First-principles data

compound; system; theory; remark; oxygen K-edge absorption threshold shift ΔE relative to the same atom in the absence of the defect [eV]; shift of the intensity-weighted mean energy of the O K-edge absorption vs. the same atom with the defect absent [eV]
low-density amorphous InGaZnO4 (5.53 g/cm³); "O atom (neighbours Ga at 1.77 Å (which has 3 O), In at 2.18 Å (5 O), In at 2.21 Å (5 O); 2.66 Å from the defect) at an O vacancy (charge +2; the missing O was bonded to 1 In, 1 Ga and 2 Zn; nearest metals Ga at 2.4 Å, In at 2.5 Å, Zn at 2.5 Å, Zn at 2.8 Å and Ga at 3.2 Å)"; LAK with a full core hole on r2SCAN geometries; "such values missed their lab check; a learned potential made the glass"; -0.83; -0.20
In-Zn-O in the amorphous phase (In:Zn at. ratio 1:5); "O atom (neighbours Zn at 1.89 Å (which has 4 O), Zn at 1.92 Å (4 O), Zn at 1.96 Å (4 O), Zn at 2.04 Å (5 O); 3.36 Å from the defect) at an O vacancy (charge +2; the missing O was bonded to 4 Zn; nearest metals Zn at 1.7 Å, Zn at 2.1 Å, Zn at 2.9 Å, Zn at 2.9 Å and Zn at 3.0 Å)"; LAK with a full core hole on r2SCAN geometries; "such values missed their lab check; a learned potential made the glass"; -0.31; 0.35